{"compound": "Ba1 Pb1 Sr2 Te4", "space_group": "Pmmm", "method": "r2SCAN+rVV10", "net spin moment [Bohr magnetons per atom]": 0.00}